formula; symmetry; system; functional; mean atomic volume [Å³/atom]
orthorhombic CaPbO3; -; -; r²SCAN+rVV10; 13.5
SrRu2Si; Pmma, #51; -; r²SCAN; 20.3
Sr2MgGeP3; P21/c; no spin; r²SCAN; 24.7
YTi3N5; C2/m, #12; -; r²SCAN; 10.8
Cs2FeVSe4; P4222, #93; -; r²SCAN+rVV10; 30.6
Au2IrWSe6; P21/m, #11; spin polarisation off; r²SCAN+rVV10; 23.3
Cu2SiO3(SeO3); P21/c; -; r²SCAN+rVV10; 12.1
Nb2VS9; P21/m, #11; -; r²SCAN+D4; 18.9
Hf3MoN6; Ia-3, #206; -; r²SCAN; 12.2
ScCoNi3As4; P21/c; -; r²SCAN+rVV10; 14.7
Ge2Bi5; P3, #143; -; r²SCAN+rVV10; 32.8
BaZn5O; Cmcm; no spin; r²SCAN; 16.9